Relaxed structures from a DFT study of Al on Si's site at the perfect 60° dislocation in Si (Fd-3m)

They can include metastable forms and reference structures, such as a clean host or a free molecule. Learned potentials proposed many of the starting structures, and made any amorphous part.

The defect in the dipole's cell (AlSi575, charge -1), relaxed in r2SCAN:
576
Lattice="18.2425 -18.9558 -1.0481 21.6862 18.9558 0.6063 0 0 15.3992" pbc="T T T"
Si 23.828 -0.403 -0.183
Si 25.969 0.441 -0.193
Si 17.625 -2.762 -0.062
Si 19.819 -16.203 0.008
Si 22.104 -15.405 0.021
Si 20.047 -6.722 0.049
Si 22.258 -5.926 0.047
Si 15.476 -3.597 0.006
Si 22.101 -3.56 -0.036
Si 24.307 -2.743 -0.017
Si 15.49 -15.42 0.066
Si 15.641 -13.073 0.134
Si 22.27 -13.038 0.07
Si 24.543 -12.276 0.11
Si 17.844 -12.246 0.087
Si 17.89 -9.888 0.105
Si 24.588 -9.884 0.107
Si 20.1 -9.085 0.08
Si 13.498 -6.832 0.144
Si 26.834 -6.665 0.119
Si 15.639 -5.95 0.086
Si 29.021 -3.312 0.117
Si 11.298 -3.178 0.142
Si 13.538 -9.15 0.174
Si 26.84 -9.084 0.166
Si 29.066 -5.753 0.18
Si 11.339 -9.88 0.342
Al 31.49 -2.633 0.349
Si 10.893 -0.93 0.33
Si 9.126 -6.141 0.481
Si 38.791 -0.426 0.511
Si 32.282 -0.28 0.47
Si 34.523 0.431 0.52
Si 6.911 -6.782 0.603
Si 9.143 -3.856 0.586
Si 34.965 2.751 0.731
Si 4.99 -2.746 0.754
Si 30.796 3.844 0.895
Si 33.023 6.77 0.879
Si 5.435 -0.411 0.967
Si 7.709 0.311 1.037
Si 1.142 0.41 0.972
Si 30.807 6.129 1.001
Si 8.4 2.62 1.132
Si 28.595 9.868 1.141
Si 29.065 0.902 1.153
Si 28.644 3.15 1.337
Si 10.843 3.291 1.34
Si 10.842 5.745 1.295
Si 26.439 6.815 1.337
Si 13.087 9.065 1.313
Si 26.397 9.134 1.308
Si 24.3 13.067 1.348
Si 17.678 5.91 1.432
Si 24.297 5.934 1.395
Si 13.095 6.638 1.358
Si 19.889 6.708 1.431
Si 19.835 9.072 1.4
Si 15.343 9.869 1.373
Si 22.046 9.877 1.376
Si 22.094 12.237 1.394
Si 15.381 12.265 1.37
Si 17.658 13.024 1.412
Si 24.457 15.419 1.417
Si 15.624 2.725 1.494
Si 22.313 2.745 1.542
Si 17.833 3.545 1.514
Si 24.463 3.581 1.474
Si 17.821 15.394 1.461
Si 20.11 16.186 1.474
Si 13.976 -0.457 1.673
Si 20.541 -0.414 1.726
Si 16.115 0.388 1.662
Si 22.718 0.403 1.733
Si 27.192 -0.302 1.753
Si 18.756 -15.401 1.946
Si 18.753 -3.568 1.879
Si 14.375 -2.808 1.925
Si 20.936 -2.763 1.868
Si 16.52 -16.239 1.969
Si 18.927 -13.04 2.002
Si 21.166 -12.24 1.996
Si 21.217 -9.872 2.005
Si 16.794 -9.097 2.036
Si 23.454 -9.083 2.021
Si 16.736 -6.744 2.011
Si 23.416 -6.703 1.985
Si 18.92 -5.929 1.966
Si 25.648 -5.886 2.02
Si 12.363 -3.907 2.046
Si 25.52 -3.499 1.953
Si 27.75 -2.627 1.989
Si 14.575 -12.259 2.068
Si 14.61 -9.923 2.095
Si 27.974 -9.921 2.109
Si 30.229 -6.609 2.126
Si 12.434 -6.189 2.122
Si 10.235 -9.162 2.305
Si 32.528 -5.881 2.263
Si 32.662 -3.508 2.312
Si 31.196 0.739 2.268
Si 10.228 -6.862 2.366
Si 34.987 -2.769 2.362
Si 35.502 -0.433 2.435
Si 8.124 -2.95 2.546
Si 37.769 0.379 2.457
Si 5.863 -5.962 2.551
Si 5.938 -3.636 2.647
Si 33.955 3.62 2.673
Si 10.846 -0.897 2.774
Si 31.746 2.957 2.776
Si 34.056 5.948 2.776
Si 2.188 -0.399 2.897
Si 4.477 0.405 2.936
Si 8.568 -0.669 2.957
Si 4.952 2.742 2.993
Si 29.716 6.83 2.977
Si 29.696 9.132 3.036
Si 7.299 3.464 3.059
Si 7.419 5.855 3.092
Si 27.552 6.044 3.242
Si 9.709 6.6 3.196
Si 11.962 9.911 3.218
Si 25.308 9.935 3.226
Si 12.151 2.625 3.321
Si 14.287 5.878 3.304
Si 16.523 6.691 3.343
Si 23.192 6.726 3.318
Si 16.481 9.07 3.307
Si 23.136 9.081 3.294
Si 18.72 9.86 3.325
Si 18.769 12.229 3.333
Si 25.343 12.261 3.259
Si 21.011 13.029 3.33
Si 25.562 2.793 3.417
Si 14.398 3.495 3.383
Si 21.178 3.556 3.446
Si 27.65 3.718 3.368
Si 21.008 5.915 3.362
Si 21.188 15.39 3.387
Si 23.432 16.219 3.37
Si 12.69 0.306 3.501
Si 18.995 2.746 3.461
Si 17.223 -0.424 3.629
Si 19.386 0.399 3.622
Si 23.928 -0.392 3.682
Si 26.098 0.484 3.679
Si 22.098 -3.556 3.818
Si 17.632 -2.767 3.795
Si 24.308 -2.743 3.842
Si 19.822 -16.198 3.86
Si 15.464 -15.432 3.901
Si 22.103 -15.395 3.87
Si 22.271 -13.03 3.919
Si 17.838 -12.252 3.935
Si 20.098 -9.086 3.929
Si 20.047 -6.721 3.896
Si 15.638 -5.956 3.941
Si 22.259 -5.924 3.896
Si 15.486 -3.602 3.851
Si 11.22 -2.998 3.855
Si 15.628 -13.078 3.972
Si 24.545 -12.267 3.957
Si 17.887 -9.892 3.954
Si 24.592 -9.874 3.955
Si 26.848 -9.074 4.013
Si 13.511 -6.871 4.049
Si 26.839 -6.649 3.967
Si 29.09 -5.76 4.025
Si 29.083 -3.31 3.967
Si 13.542 -9.181 4.054
Si 11.336 -9.902 4.198
Si 31.524 -2.651 4.195
Si 32.064 -0.306 4.202
Si 9.135 -6.096 4.318
Si 34.406 0.408 4.324
Si 6.921 -6.755 4.444
Si 9.136 -3.797 4.41
Si 38.809 -0.431 4.367
Si 5.015 -2.747 4.62
Si 34.922 2.734 4.562
Si 33.014 6.747 4.738
Si 1.135 0.417 4.818
Si 30.8 3.801 4.78
Si 5.536 -0.422 4.857
Si 30.798 6.095 4.87
Si 7.88 0.29 4.975
Si 8.434 2.626 4.992
Si 28.598 9.893 4.984
Si 10.848 5.748 5.149
Si 26.426 6.856 5.131
Si 26.393 9.167 5.127
Si 10.858 3.298 5.199
Si 24.298 5.94 5.239
Si 13.099 6.638 5.209
Si 13.089 9.062 5.162
Si 15.35 9.848 5.233
Si 22.048 9.877 5.227
Si 15.394 12.233 5.227
Si 22.096 12.238 5.246
Si 24.306 13.063 5.209
Si 15.613 2.725 5.341
Si 28.719 2.985 5.326
Si 24.452 3.585 5.328
Si 17.675 5.906 5.283
Si 19.888 6.705 5.284
Si 19.835 9.07 5.251
Si 17.665 13.015 5.264
Si 17.848 15.384 5.314
Si 24.473 15.418 5.28
Si 20.126 16.182 5.329
Si 22.304 2.751 5.385
Si 17.829 3.538 5.364
Si 13.844 -0.502 5.496
Si 16.01 0.376 5.497
Si 22.716 0.408 5.549
Si 20.552 -0.415 5.556
Si 18.755 -3.572 5.734
Si 20.936 -2.763 5.72
Si 27.251 -0.321 5.677
Si 16.504 -16.234 5.811
Si 18.748 -15.404 5.794
Si 21.163 -12.242 5.847
Si 23.415 -6.705 5.835
Si 18.927 -5.931 5.818
Si 12.29 -3.738 5.809
Si 25.539 -3.507 5.793
Si 14.376 -2.811 5.763
Si 27.791 -2.642 5.849
Si 18.923 -13.043 5.851
Si 14.591 -12.276 5.923
Si 21.215 -9.873 5.856
Si 16.798 -9.096 5.887
Si 23.454 -9.085 5.872
Si 16.744 -6.742 5.862
Si 12.385 -6.062 5.938
Si 25.65 -5.891 5.872
Si 14.627 -9.95 5.955
Si 27.976 -9.915 5.958
Si 30.229 -6.61 5.98
Si 10.237 -9.142 6.146
Si 32.52 -5.87 6.087
Si 32.636 -3.475 6.129
Si 10.219 -6.84 6.205
Si 34.988 -2.758 6.188
Si 35.461 -0.419 6.247
Si 31.377 0.654 6.22
Si 37.75 0.383 6.286
Si 5.88 -5.956 6.406
Si 8.187 -2.949 6.419
Si 29.097 0.883 6.405
Si 5.984 -3.626 6.51
Si 33.999 3.623 6.535
Si 31.812 2.938 6.636
Si 34.071 5.95 6.631
Si 2.171 -0.394 6.729
Si 4.44 0.417 6.746
Si 4.952 2.748 6.835
Si 29.704 6.857 6.82
Si 8.771 -0.726 6.915
Si 7.3 3.48 6.899
Si 7.419 5.867 6.937
Si 29.697 9.155 6.879
Si 9.709 6.607 7.045
Si 27.574 3.891 7.135
Si 27.501 6.174 7.06
Si 23.142 9.082 7.144
Si 11.965 9.909 7.068
Si 25.326 9.91 7.085
Si 25.362 12.248 7.114
Si 12.153 2.593 7.18
Si 14.394 3.483 7.236
Si 14.284 5.868 7.157
Si 21.016 5.913 7.213
Si 16.521 6.678 7.198
Si 23.201 6.729 7.169
Si 16.483 9.055 7.162
Si 18.719 9.854 7.176
Si 18.77 12.223 7.185
Si 21.01 13.024 7.181
Si 21.189 15.385 7.24
Si 23.424 16.223 7.216
Si 18.999 2.744 7.31
Si 25.562 2.791 7.255
Si 21.183 3.552 7.3
Si 17.221 -0.419 7.444
Si 12.753 0.279 7.425
Si 23.825 -0.403 7.516
Si 19.398 0.397 7.452
Si 25.965 0.441 7.506
Si 17.62 -2.762 7.637
Si 19.821 -16.201 7.708
Si 22.107 -15.403 7.721
Si 20.046 -6.723 7.749
Si 22.258 -5.926 7.747
Si 15.473 -3.598 7.705
Si 22.104 -3.561 7.664
Si 24.313 -2.741 7.683
Si 15.479 -15.434 7.765
Si 15.634 -13.083 7.834
Si 22.273 -13.034 7.769
Si 17.839 -12.251 7.787
Si 24.547 -12.27 7.81
Si 17.888 -9.892 7.805
Si 24.594 -9.875 7.806
Si 20.099 -9.087 7.78
Si 13.497 -6.833 7.844
Si 26.843 -6.646 7.819
Si 15.638 -5.951 7.785
Si 29.095 -3.303 7.835
Si 11.298 -3.178 7.841
Si 13.537 -9.151 7.873
Si 26.85 -9.073 7.865
Si 29.097 -5.757 7.883
Si 11.338 -9.88 8.041
Si 31.542 -2.636 8.048
Si 10.893 -0.93 8.03
Si 32.226 -0.322 8.148
Si 9.126 -6.14 8.181
Si 38.795 -0.426 8.211
Si 34.504 0.395 8.217
Si 6.91 -6.778 8.303
Si 9.143 -3.855 8.286
Si 34.945 2.732 8.429
Si 4.995 -2.746 8.454
Si 30.794 3.844 8.595
Si 33.022 6.77 8.579
Si 5.437 -0.41 8.667
Si 7.711 0.311 8.737
Si 1.145 0.411 8.672
Si 30.807 6.13 8.701
Si 8.402 2.62 8.832
Si 28.592 9.874 8.84
Si 29.05 0.915 8.853
Si 28.64 3.163 9.04
Si 10.844 3.29 9.04
Si 10.842 5.744 8.994
Si 26.437 6.818 9.037
Si 13.088 9.061 9.012
Si 26.396 9.136 9.008
Si 24.303 13.067 9.048
Si 17.681 5.902 9.132
Si 24.296 5.934 9.095
Si 13.096 6.635 9.058
Si 19.891 6.705 9.131
Si 19.838 9.069 9.1
Si 15.346 9.859 9.072
Si 22.049 9.875 9.075
Si 22.097 12.235 9.094
Si 15.388 12.255 9.069
Si 17.664 13.02 9.111
Si 24.464 15.418 9.116
Si 15.624 2.724 9.194
Si 22.312 2.746 9.241
Si 17.834 3.539 9.214
Si 24.462 3.581 9.175
Si 17.832 15.39 9.161
Si 20.12 16.186 9.174
Si 13.976 -0.458 9.373
Si 20.54 -0.414 9.425
Si 16.114 0.387 9.362
Si 22.717 0.403 9.433
Si 27.187 -0.295 9.455
Si 18.755 -15.401 9.644
Si 18.75 -3.569 9.576
Si 25.542 -3.497 9.64
Si 14.374 -2.808 9.625
Si 20.933 -2.763 9.563
Si 16.518 -16.239 9.669
Si 18.927 -13.04 9.701
Si 21.166 -12.239 9.695
Si 21.218 -9.871 9.704
Si 16.792 -9.099 9.735
Si 23.456 -9.081 9.721
Si 16.735 -6.745 9.71
Si 23.419 -6.7 9.683
Si 18.918 -5.93 9.665
Si 25.653 -5.883 9.721
Si 12.362 -3.907 9.746
Si 27.787 -2.611 9.7
Si 14.573 -12.263 9.767
Si 14.609 -9.926 9.794
Si 27.975 -9.92 9.81
Si 30.229 -6.617 9.835
Si 12.433 -6.189 9.821
Si 32.521 -5.881 9.943
Si 10.234 -9.161 10.004
Si 32.634 -3.49 9.972
Si 34.988 -2.764 10.048
Si 31.172 0.711 9.976
Si 10.228 -6.861 10.066
Si 35.499 -0.431 10.139
Si 8.126 -2.95 10.247
Si 37.769 0.379 10.154
Si 5.863 -5.961 10.252
Si 5.939 -3.635 10.348
Si 33.954 3.614 10.372
Si 10.847 -0.898 10.475
Si 31.749 2.939 10.462
Si 34.053 5.944 10.475
Si 2.192 -0.399 10.596
Si 4.479 0.405 10.635
Si 8.569 -0.668 10.658
Si 4.953 2.743 10.693
Si 29.712 6.836 10.673
Si 29.693 9.137 10.734
Si 7.3 3.465 10.758
Si 7.42 5.856 10.792
Si 27.55 6.047 10.942
Si 9.709 6.6 10.896
Si 11.963 9.904 10.919
Si 25.308 9.935 10.927
Si 12.151 2.624 11.021
Si 14.287 5.876 11.004
Si 16.525 6.684 11.041
Si 23.192 6.726 11.019
Si 16.485 9.061 11.003
Si 23.136 9.08 10.995
Si 18.722 9.857 11.024
Si 18.773 12.226 11.034
Si 25.343 12.261 10.959
Si 21.014 13.027 11.029
Si 25.561 2.794 11.117
Si 14.398 3.493 11.083
Si 21.178 3.555 11.147
Si 27.649 3.721 11.074
Si 21.009 5.914 11.063
Si 21.198 15.388 11.085
Si 23.439 16.219 11.068
Si 12.691 0.306 11.201
Si 18.996 2.744 11.161
Si 17.223 -0.424 11.329
Si 19.387 0.398 11.322
Si 23.928 -0.391 11.381
Si 26.098 0.485 11.387
Si 22.098 -3.556 11.507
Si 17.632 -2.768 11.493
Si 24.308 -2.743 11.528
Si 19.821 -16.198 11.558
Si 15.463 -15.433 11.601
Si 22.103 -15.395 11.569
Si 22.271 -13.03 11.618
Si 17.838 -12.253 11.634
Si 20.098 -9.087 11.628
Si 20.047 -6.721 11.594
Si 15.638 -5.957 11.64
Si 22.259 -5.924 11.594
Si 15.486 -3.602 11.55
Si 11.22 -2.998 11.556
Si 15.628 -13.078 11.672
Si 24.544 -12.267 11.657
Si 17.886 -9.892 11.653
Si 24.592 -9.874 11.655
Si 26.848 -9.075 11.714
Si 13.51 -6.872 11.748
Si 26.838 -6.649 11.669
Si 29.089 -5.76 11.731
Si 29.079 -3.31 11.685
Si 13.541 -9.182 11.752
Si 11.335 -9.903 11.896
Si 31.521 -2.651 11.88
Si 32.058 -0.306 11.921
Si 9.135 -6.096 12.019
Si 34.403 0.407 12.029
Si 6.921 -6.755 12.145
Si 9.136 -3.797 12.111
Si 38.808 -0.432 12.065
Si 5.015 -2.747 12.321
Si 34.921 2.734 12.263
Si 33.012 6.745 12.436
Si 1.134 0.417 12.515
Si 30.796 3.798 12.464
Si 5.536 -0.422 12.558
Si 30.795 6.093 12.558
Si 7.88 0.289 12.675
Si 8.434 2.625 12.692
Si 28.598 9.893 12.684
Si 10.848 5.748 12.849
Si 26.426 6.856 12.833
Si 26.393 9.167 12.828
Si 10.858 3.298 12.899
Si 24.298 5.94 12.939
Si 13.099 6.637 12.909
Si 13.088 9.061 12.865
Si 15.349 9.849 12.916
Si 22.048 9.876 12.927
Si 15.393 12.235 12.918
Si 22.096 12.238 12.947
Si 24.306 13.063 12.91
Si 15.613 2.724 13.042
Si 28.721 2.973 13.025
Si 24.452 3.585 13.029
Si 17.675 5.906 12.984
Si 19.888 6.705 12.984
Si 19.836 9.07 12.952
Si 17.665 13.015 12.96
Si 17.848 15.384 13.01
Si 24.473 15.418 12.981
Si 20.126 16.182 13.016
Si 22.305 2.751 13.085
Si 17.83 3.538 13.065
Si 13.844 -0.503 13.196
Si 16.011 0.376 13.197
Si 22.717 0.408 13.25
Si 20.553 -0.416 13.256
Si 18.758 -3.572 13.431
Si 20.94 -2.763 13.416
Si 27.253 -0.327 13.38
Si 16.505 -16.235 13.511
Si 18.747 -15.404 13.492
Si 21.162 -12.243 13.546
Si 23.412 -6.709 13.533
Si 18.928 -5.93 13.516
Si 12.291 -3.738 13.509
Si 25.514 -3.511 13.479
Si 14.377 -2.811 13.463
Si 18.923 -13.043 13.55
Si 14.592 -12.274 13.622
Si 21.213 -9.875 13.554
Si 16.799 -9.095 13.586
Si 23.451 -9.088 13.571
Si 16.745 -6.741 13.561
Si 12.385 -6.063 13.637
Si 25.644 -5.895 13.573
Si 27.746 -2.656 13.551
Si 14.628 -9.949 13.654
Si 27.975 -9.916 13.66
Si 30.229 -6.604 13.687
Si 10.238 -9.144 13.845
Si 32.527 -5.87 13.768
Si 32.656 -3.494 13.788
Si 10.22 -6.842 13.905
Si 34.984 -2.763 13.874
Si 31.394 0.672 13.943
Si 35.461 -0.422 13.952
Si 37.748 0.382 13.983
Si 5.88 -5.957 14.107
Si 8.186 -2.95 14.12
Si 29.11 0.87 14.107
Si 5.982 -3.627 14.212
Si 34.001 3.627 14.236
Si 31.81 2.955 14.322
Si 34.072 5.952 14.329
Si 2.168 -0.394 14.428
Si 4.438 0.417 14.446
Si 4.951 2.747 14.534
Si 29.706 6.851 14.516
Si 8.77 -0.726 14.615
Si 7.299 3.479 14.599
Si 7.418 5.865 14.637
Si 29.698 9.151 14.576
Si 9.708 6.606 14.744
Si 27.578 3.885 14.834
Si 27.503 6.169 14.759
Si 23.141 9.083 14.845
Si 11.963 9.915 14.768
Si 25.325 9.91 14.786
Si 25.361 12.248 14.815
Si 12.153 2.594 14.879
Si 14.394 3.485 14.936
Si 14.283 5.87 14.857
Si 21.016 5.913 14.913
Si 16.519 6.687 14.895
Si 23.201 6.729 14.869
Si 16.478 9.066 14.858
Si 18.717 9.858 14.875
Si 18.766 12.226 14.886
Si 21.006 13.026 14.88
Si 21.181 15.387 14.937
Si 23.417 16.224 14.913
Si 18.999 2.745 15.011
Si 25.564 2.79 14.954
Si 21.183 3.553 15
Si 17.222 -0.419 15.145
Si 12.753 0.279 15.124
Si 19.399 0.398 15.152
